Calculated properties

Co substituting for Al at the (101)[010] symmetric tilt grain boundary in θ-CuAl₂, solute coverage 1.08 atoms/nm² by r2SCAN (remark: a lower structure of the clean boundary exists) -> shortest Co-Al distance 2.34 Å, shortest Co-Cu distance 2.49 Å, expansion normal to the boundary, relative to the clean one 0.00 Å